First-principles data

At the WC level, cubic CsPbF3 [Pm-3m] shows a theoretical direct band gap of 2.666 eV.

Measurements on CaTiO3 (orthorhombic perovskite, Pnma) find a smallest direct gap of 3.5 eV (Gamma-Gamma, approximate). At the GW (G₀W₀@LDA) level, CaTiO3 (calcium titanium oxide) [R3m, No. 160] shows a theoretical direct band gap of 4.778 eV.

According to DFT-PBE, GaO3Rb3 [C2/m, No. 12] has a theoretical direct band gap of 2.702 eV.

When ZnS (zincblende, F-43m) is measured, the band gap is 3.54 eV (300 K, direct). At the WC level, ZnS [P63mc] (started as P63mc (form 1)) shows a theoretical direct band gap of 2.066 eV.

According to r²SCAN+rVV10, HgSSeZn [R3m, No. 160] has a theoretical direct band gap of 0.234 eV.

According to DFT-PBEsol, LuO3Y [R32, No. 155] has a theoretical direct band gap of 4.163 eV.

At the SCAN level, Cu2KNbSe4 [Ama2, No. 40] (under 2 GPa pressure) shows a theoretical direct band gap of 1.577 eV.

At the PBE0@PBE level, CdI2-type platinum(IV) oxide (+3.6% biaxial strain parallel to (0001)) shows a theoretical direct band gap of 3.757 eV.